Calculated properties

initially bare Cu(100), after adsorbing 7.9 N per nm², 1.01 nm² cell | r²SCAN+rVV10 (remark: from a provisional projection) | mean ICOHP of the intact back bonds to Cu before the modification (surface Cu bonded to 2 N of the added atoms): -0.91 eV | mean ICOHP of the intact back bonds to Cu after the modification (surface Cu bonded to 2 N of the added atoms): -0.51 eV